Simulation summary

monoclinic GaIn<sub>2</sub>N<sub>3</sub> in No. 6, -1.2% uniaxial strain along [010] | PET-OMat-S (machine-learned potential) | cell volume per atom: 14 Å³/atom